First-principles data

When I_{i} diffusion in CuAl2 [I4/mcm] (on the way I takes a site of Al and pushes that atom out, at the highest saddle for diffusion in three dimensions, I next to 4 Cu and 5 Al, host Al displaced off the lattice sites) is calculated with r2SCAN, the minimum I-Cu distance is 2.63 Å, the minimum I-Al distance is 2.86 Å and the off-center displacement of I from the vacancy at the nearest ideal Al site is 0.80 Å.